Computed values

When a single Cu adatom at a close-packed step, with W in every second site of its edge, of Cu(100) is calculated with RPBE (remark: the added element's arrangement is assumed), the step attachment energy at the ascending step edge, relative to the terrace (negative if bound to the step) is -0.461 eV.